Simulation summary

| Formula | Space group | System | Method | Remark | Highest zone-center phonon frequency [cm⁻¹] |
|---|---|---|---|---|---|
| HfSiSe | P4/nmm | on the lattice of HfSiS | PET-MAD-S 1.6 (machine-learned potential) | without LO-TO splitting | 364 |